Calculated properties

Within rev-vdW-DF2//r2SCAN+rVV10, the reaction Ru(C6H6)(chd·H)* + H2 → RuH(C6H6)* + chd·H2 on methylated amorphous SiO2 (a model of SiOCH), with 2.8 Si-CH3 and 1.4 OH per nm², carrying the product of O-H* + Ru(C6H6)(chd) → O-Ru(C6H6)(chd·H)* (1.45 nm² of surface per supercell) (remark: not checked against measurements; a lower path may exist; an unconfirmed saddle; one patch of a glass that a learned potential made; the saddle may be that of another motion; the slab may have a lower form) is found to have an energy barrier with respect to the adsorbed state of 1.40 eV and an ETS relative to the separated reactants of 1.33 eV.